When potassium copper telluride (KCuTe) (space group P6_3/mmc, hexagonal) is calculated with GGA-PBEsol (remark: without LO-TO splitting), the highest-frequency Γ mode without LO–TO splitting is 186 1/cm.

We ran GGA-PBEsol on CaZnO2 (space group Cmcm) (remark: without LO-TO splitting) and found that its highest-frequency Γ mode without LO–TO splitting is 622 1/cm.

We ran PET-OMat-S (machine-learned potential) on MoAl2 intermetallic (space group Cmmm, orthorhombic) (remark: without LO-TO splitting) and found that its highest-frequency Γ mode without LO–TO splitting is 395 1/cm.

We ran HSE on CsRb2PF6 (space group R3) (remark: without LO-TO splitting) and found that its highest-frequency Γ mode without LO–TO splitting is 735 1/cm.

We ran r2SCAN+D3(BJ)-ATM on tantalum oxide (Ta2O5) (space group Cmmm, orthorhombic) (remark: without LO-TO splitting) and found that its highest-frequency Γ mode without LO–TO splitting is 866 1/cm.

When Hf2TiCN2 (space group Imm2) is calculated with GGA-PBEsol (remark: without LO-TO splitting), the highest-frequency Γ mode without LO–TO splitting is 649 1/cm.

When Heusler LiRh2Si is calculated with GGA-PBEsol (remark: without LO-TO splitting), the highest-frequency Γ mode without LO–TO splitting is 503 1/cm.

We ran r²SCAN on AcCuOTe (space group P4/nmm, tetragonal) (+2% biaxial strain in the (001) plane, other dimensions held) (remark: without LO-TO splitting) and found that its highest-frequency Γ mode without LO–TO splitting is 386 1/cm.